Simulation summary

DD-r²SCANH with spin-orbit coupling predicts that Al1 Cu1 N4 Si2 (space group Pc) has a DD-r²SCANH Eg(min. direct) − Eg(fundamental) of 0.11 eV.